Simulation summary

| crystal | symmetry | case | theory | sum of C atomic spin populations [electrons] | sum of O atomic spin populations [electrons] | sum of Si atomic spin populations [electrons] |
|---|---|---|---|---|---|---|
| 4H-SiC | P63mc | O on C's site next to a vacancy of Si, 4H polytype, charge -1, spin 1/2, on the hexagonal site of C and the quasi-cubic site of Si, about C1 symmetry | PBEsol on HSE06 geometries | 0.91 | 0.00 | 0.09 |